DFT results

Rh2O3(II), carriers: holes / HSE06 without spin-orbit coupling, at 300 K / m*_DOS,h (HSE06, w/o SOC): 5.26 mₑ